DFT results

Q: What does LDA give for CrNi4 (space group I4/m) (remark: doubtful: it includes the strain energy of another functional's geometry)?
A: The formation energy is -0.05 eV/atom.

Q: What does MACE-MPA-0 (machine-learned potential) give for BaLiCuO₂ (space group Imma, orthorhombic) (1/1 SL)?
A: The formation energy is -1.72 eV/atom.

Q: What does LDA give for Cu₃Li (space group Pm-3m, cubic) (remark: doubtful: it includes the strain energy of another functional's geometry)?
A: The formation energy is -0.01 eV/atom.

Task: estimate the r²SCAN result for Li₂Au₂Ni (space group Pmmn, orthorhombic) (2/2 SL) (remark: doubtful: it includes the strain energy of another functional's geometry).
Answer: formation energy -0.26 eV/atom